[HSE06 hybrid DFT] PbMgCl6 in C2: calculated band gap = 2.77 eV
[r2SCAN meta-GGA] Si3BC3P in P3m1: energy of formation = -0.27 eV/atom